Simulation summary

* bixbyite In2O3 (space group Ia-3), Ga on In's site next to Ga on In's site, in its lowest form at each charge: DD-r2SCAN (remark: the supercell may bias an open shell's anisotropy; not checked against measurements) minimum dE_f/dε over defect orientations for biaxial tensile strain in the (001) plane, q = +1, E_F at the VBM 137 meV/%, biaxial strain coefficient of the defect formation energy ((001) plane, tensile positive), highest value over all orientations, charge state +1, Fermi energy at the valence-band edge 187 meV/%, dE_f/dε for uniaxial stress ∥ [110] (ε > 0 in tension, q = +1, E_F = E_VBM, min. over orientations) 41 meV/%, max. dE_f/dε over orientations (uniaxial stress ∥ [110], tensile ε > 0, q = +1, E_F = E_VBM) 81 meV/%
* monoclinic HfO₂ (space group P2₁/c, #14), Mg–Ta complex (Mg_Hf–Ta_Hf), in its lowest form at each charge: HSE06 (remark: the pair may not be bound; the supercell may bias an open shell's anisotropy; not checked against measurements) gradient of formation energy against tensile biaxial strain, (001) plane, charge -3, p-type limit (E_F at VBM) -105 meV/%, rate of change of formation energy with axial tensile strain, stress applied along [100] only, charge -3, electron chemical potential at the valence band maximum -134 meV/%
* low quartz (SiO₂), Ga–N complex (Ga_Si–N_O), in its lowest form at each charge: r2SCAN (remark: the supercell may bias an open shell's anisotropy; not checked against measurements) gradient of formation energy against tensile biaxial strain, (001) plane, charge -1, p-type limit (E_F at VBM) -61 meV/%, dE_f/dε for uniaxial stress ∥ [100] (ε > 0 in tension, q = -1, E_F = E_VBM, min. over orientations) -45 meV/%, max. dE_f/dε over orientations (uniaxial stress ∥ [100], tensile ε > 0, q = -1, E_F = E_VBM) -6 meV/%
* ordered Hf₀.₅Zr₀.₅O₂ (space group Pc, #7), Mg–Ta complex (Mg_Hf–Ta_Hf), an ordered alloy, in its lowest form at each charge: DD-r2SCAN (remark: the supercell may bias an open shell's anisotropy; not checked against measurements) gradient of formation energy against tensile biaxial strain, (001) plane, charge -2, p-type limit (E_F at VBM) 11 meV/%, rate of change of formation energy with axial tensile strain, stress applied along [100] only, charge -2, electron chemical potential at the valence band maximum 48 meV/%